Simulation summary

Q: What does PBEsol on r2SCAN geometries give for an extra Rh atom in densified amorphous SiO2 (mean over cells' lowest sites) (remark: not checked against measurements; the glass is a bond-switching model; inside a band)?
A: The ε(3+/2+) − Ev is -0.38 eV.

Task: estimate the DFT (r2SCAN) result for Pb on Zn's site in zinc-blende ZnS (F-43m) (net spin 1 μB at charge +1 and 0 μB at charge 0) (remark: such energies were too low in their lab check).
Answer: Eem for electron capture at q = +1 (vertical, if radiative) 1.62 eV, vertical photoionization energy for electron emission from charge state 0 2.37 eV, vertical emission energy for radiative hole capture at charge state 0 0.34 eV and vertical photoionization energy for hole emission from charge state +1 1.09 eV

Task: estimate the r2SCAN+rVV10 result for rock salt AlN with In on 16.7% of the cation sites and Gd on 16.7% of the cation sites (stress-free, one quasi-random Al32In8Gd8N48 cell).
Answer: effective coordination number of N 4.5 and mean bond length of nitrogen atoms 2.075 Å

Q: What does DFT (r2SCAN) give for an O atom (bonded to 2 Ga and 1 Zn; 3.63 Å from the defect) at interstitial H (charge -1; as a hydroxyl; nearest metals Ga at 2.4 Å, Zn at 2.4 Å, Zn at 2.5 Å, Ga at 3.0 Å and Ga at 3.4 Å) in amorphous GaZnO_x (Ga/Zn = 2/1) (remark: such values missed their lab check; a learned potential made the glass; metals trap two of the electrons; includes a lasting rearrangement of the glass)?
A: The ¹⁷O quadrupolar coupling constant C_Q is 5.40 MHz and the η (EFG) is 0.61.

Q: What does transition-state theory on HSE06-D3(BJ)//r2SCAN+rVV10 with a ωB97M-V cluster correction give for the reaction GeCl3* + H* → GeCl2* + HCl(g) (elimination from an adsorbed fragment; the group's Cl leaves with the other site's H) at the two atoms of one dimer (Si-GeCl3 and Si-H) on silicon (001)-2x1 passivated with hydrogen except at the sites involved (2.36 nm² cell) (remark: not checked against measurements; the products lie above the transition state; the saddle may be that of another motion)?
A: The log₁₀[k(400 °C)/s⁻¹] for the barrier-crossing step is -7.6, the log₁₀[k(600 °C)/s⁻¹] for the barrier-crossing step is -2.6, the log₁₀[k(800 °C)/s⁻¹] for the barrier-crossing step is 0.6 and the log₁₀[k(1000 °C)/s⁻¹] for the barrier-crossing step is 2.8.

Task: estimate the DD-PBE0 on HSE06 geometries result for a defect pair of a silicon-on-hafnium substitution and a magnesium-on-hafnium substitution in ferroelectric orthorhombic hafnium(IV) oxide (charge -3, spin 1/2, about C1 symmetry, nucleus: O with 1 Si at 1.68 Å and 2 Hf at 2.17 to 2.21 Å, 1.68 Å from the atom with the most spin) (remark: the electron may be partly the host's own).
Answer: ¹⁷O hyperfine coupling (Axx + Ayy + Azz)/3 -69.2 MHz, anisotropic ¹⁷O hyperfine coupling constant b (A∥ = a + 2b) -10.9 MHz and integrated spin magnetization in the atom's Voronoi volume 0.068 electrons

Task: estimate the rev-vdW-DF2//r2SCAN+rVV10 result for a neutral Se atom on Ge's site in H-covered Ge(111) (1.25 nm² cell) (remark: r2SCAN+rVV10 missed its lab check; includes a rearrangement of the surface).
Answer: segregation energy from layer 8 to the first subsurface layer (negative if favourable) -0.54 eV and energy change on moving the substituent from the eighth atomic layer to the third (negative if favourable) 0.01 eV

Q: What does rev-vdW-DF2 give for the formation of NiCl* and Cl* from NiCl2* on the Ni/Si-terminated NiSi(111) slab with CH3 preadsorbed at a surface density of 5.2 nm⁻² (1.16 nm² cell) (remark: this method missed its lab check on clean surfaces' barriers; the barrier may be too high, as the path starts above the reactants' lowest state; the layer rearranges into a higher form than its reference, and a lower one may exist)?
A: The activation barrier for the back reaction starting from separately adsorbed products is 0.81 eV, the Ea,app (from the gas-phase reactant) is -2.59 eV and the TS energy shift, covered minus clean surface, gas-referenced is 1.36 eV.

Q: What does r2SCAN+rVV10 give for the band of the wag of NH2 bonded to two Ir (the lower in wavenumber of 2 such; one mode per cell) at the reacting site after the step N2H4 → NH2* + NH2* (N2H4 dissociates at its N-N bond) on bare Ir(111) (1.0 nm² cell) (remark: such values missed their lab check in r2SCAN+rVV10; the product may have lower forms)?
A: The harmonic frequency is 805 cm^-1 and the harmonic frequency of the deuterated isotopologue (D replacing H) is 625 cm^-1.

Q: What does r2SCAN+rVV10 give for a 2-atom Au cluster on β-Si3N4(10-10) with 4.5 NH2 and 4.5 NH per nm² (lowest form found, unreacted with the surface) (remark: this method missed its lab check; may include a change of the surface itself)?
A: The average adatom–adatom binding energy per atom of the cluster, isolated-adatom reference (positive = attractive) is 1.31 eV, the energy cost of splitting off one atom as an isolated adatom is 2.61 eV, the per-atom energy with the bulk metal as zero is 1.13 eV and the average energy per atom needed to remove all atoms of the cluster from the surface to vacuum as free atoms is 2.68 eV.

Task: estimate the LAK on r2SCAN geometries result for an O atom (bonded to 3 In and 1 Zn at 2.05 to 2.24 Å) in amorphous In-Ga-Zn oxide (In:Ga:Zn = 2:1:3) (defect-free, quenched sample 5) (remark: such values missed their lab check; a learned potential made the glass).
Answer: ¹⁷O quadrupolar coupling constant C_Q -2.01 MHz

Task: estimate the hybrid DFT (HSE06) result for a defect pair of a vacant oxygen site and a fluorine-on-oxygen substitution in hafnon (hafnium(IV) silicate) (charge -2, spin 1/2, about Cs symmetry, nucleus: Si with 2 O at 1.75 Å and 1 Hf at 2.51 Å, 2.51 Å from the atom with the most spin) (remark: the isotropic part lacks core polarization).
Answer: eigenvalue of A(²⁹Si) closest to zero 43.1 MHz, middle principal silicon-29 HFC value by magnitude 89.3 MHz and largest-magnitude principal value of the ²⁹Si hyperfine tensor 102 MHz

Q: What does non-spin-polarized r2SCAN+rVV10//rev-vdW-DF2 in VASP give for the reaction Al(C2H5)Cl2* → Al(C2H5)Cl* + Cl* on D023-ZrAl3(110) (remark: the same calculation in rev-vdW-DF2 missed its lab check; these minima needn't be the lowest)?
A: The forward barrier height from the neighbouring reactant-side minimum to the transition state is 0.156 eV and the reverse barrier height measured from the first local minimum past the saddle point is 0.141 eV.

Task: estimate the RPBE//rev-vdW-DF2 result for PF3* on CsCl-structured RuSi(110), Ru/Si-terminated, precovered with 6.2 P nm⁻² (0.97 nm² cell) (remark: the same calculation in rev-vdW-DF2 missed its lab check on clean surfaces).
Answer: ΔE_ads (negative for stable adsorption) -0.02 eV and change in E_ads with respect to the pristine surface (positive = less strongly bound) 0.96 eV

Task: estimate the r2SCAN with semicore states result for a Ga atom (bonded to 5 O at 1.83 to 2.15 Å) in amorphous phase of In-Ga-Zn-O with 4:1:1 cation stoichiometry (defect-free, quenched sample 6) (remark: such values missed their lab check; a learned potential made the glass).
Answer: ⁷¹Ga quadrupole coupling C_Q (eQV_zz/h) -7.8 MHz

Q: What does r2SCAN ΔSCF on r2SCAN+rVV10 geometries give for a C atom (in C4H11HfO3; bonded to 2 H, O and C; one of 2 alike) of the adsorbed product of the step O-Hf(OEt)3* + H2O → O-Hf(OH)(OEt)2* + EtOH (earlier: Hf(OEt)4 monomer binds at O-H and loses OEt as EtOH) on SiO2(101) (α-cristobalite, single SiOH: 4.9 nm⁻²) (coverage 0.61 per nm²) (remark: not checked against measurements; the product may have lower forms)?
A: The core-level C 1s binding-energy shift (relative to C bonded to 2 H, O and C in gaseous Hf(OEt)4) is -0.09 eV.

Q: What does rev-vdW-DF2 give for the reaction CH3CH2OH* → CH3CHOH* + H* on Ru(0001) precovered with 1.9 (MeCp) per nm² (1.59 nm² cell) (remark: this method missed its lab check on clean surfaces' barriers)?
A: The transition-state energy relative to the adsorbed reactant is 0.89 eV and the activation barrier for the back reaction starting from separately adsorbed products is 1.10 eV.

Q: What does hybrid DFT (HSE06) give for a cerium-on-aluminum substitution in YAG (yttrium aluminium garnet) (on the 16a site with 6 O neighbours at a mean 1.92 Å) (remark: not checked against measurements)?
A: The most positive thermodynamically stable charge state is 1 e.

Task: estimate the HSE06 on r2SCAN+rVV10 geometries result for Hf0.5Zr0.5O2:Tb (Pca2₁, 12.5% cation-site substitution, 3.12% of O sites vacant for charge balance) (stress-free, one quasi-random Hf14Zr14Tb4O62 cell) (remark: not checked against measurements; 4f levels left out).
Answer: theoretical E_gap (counting any defect levels) 5.29 eV

Task: estimate the harmonic transition-state theory on RPBE//rev-vdW-DF2 result for the reaction HCOOH* → HCO* + OH* on Mo(110) precovered with 10.7 O per nm² (1.12 nm² cell) (remark: the layer rearranges into a lower form than its reference; the layer has a lower arrangement that the search missed; the barrier may be far too high, as the path may not begin at the reactant's lowest pose; counts from the reactant's rearranged layer; the top may be too high, as its layer is in a higher form than the reactant's).
Answer: log10(k1/s⁻¹), forward step, T = 200 °C 5.6, log10(k1/s⁻¹), forward step, T = 300 °C 6.8 and log10(k1/s⁻¹), forward step, T = 400 °C 7.7

Task: estimate the r2SCAN ΔSCF on r2SCAN+rVV10 geometries result for a surface N atom (bonded to 3 Al, and to Si of the adsorbate; 0.2 Å above the adsorbate-free surface's top heavy atom) beside intact adsorbed SiH3(NMe2) on clean AlN(10-10) (coverage 1.08 per nm²) (remark: its lab check passed, but had no case like this; at best metastable, as a reacted form is lower).
Answer: BE(N 1s) relative to E_vac of the surface prior to adsorption (single-line experimental calibration) 402.19 eV, N 1s binding energy shift relative to the substrate peak 1.09 eV, initial-state N 1s chemical shift referenced to the substrate signal 1.08 eV and final-state (screening) contribution to the N 1s binding energy shift from the substrate line 0.01 eV

Q: What does PBEsol on r2SCAN geometries give for an added Ga atom in a-HfO2 (charge +3, mean over cells) (remark: not checked against measurements; a learned potential made the glass; may be too low, as a lower state was found; a lower path may be missing; a saddle is unconfirmed)?
A: The Em for migration 10 Å away from the lowest-energy site is 3.48 eV.

Q: What does DFT (r2SCAN) give for an In atom (bonded to 6 O; 3.36 Å from the defect) at interstitial H (charge -1; as H on metal; nearest metals In at 1.8 Å, Ga at 1.9 Å, Ga at 2.6 Å, In at 2.7 Å and Ga at 3.2 Å) in amorphous InGaO_x (In/Ga = 1/2) (remark: not checked against measurements; a learned potential made the glass; usually not the lowest form at this charge; without the cell's charged background, about 0.2 eV higher per unit of positive charge; with the core hole its sign may differ)?
A: The initial-state contribution to the In 1s binding energy shift from the average over In atoms in the defect-free film is 0.20 eV and the initial-state ΔBE(In 1s) vs. the same atom without the defect is 0.02 eV.

Task: estimate the HSE06 on r2SCAN geometries result for an In atom (bonded to 5 O; 2.71 Å from the defect) at an O vacancy (charge +2; the missing O was bonded to 3 In; nearest metals In at 2.1 Å, In at 2.1 Å, In at 2.7 Å, Zn at 3.0 Å and In at 3.8 Å) in amorphous In-Zn oxide (In:Zn = 5:1) (remark: such values missed their lab check, which had only other elements; a learned potential made the glass).
Answer: ¹¹⁵In NQCC (C_Q) -339 MHz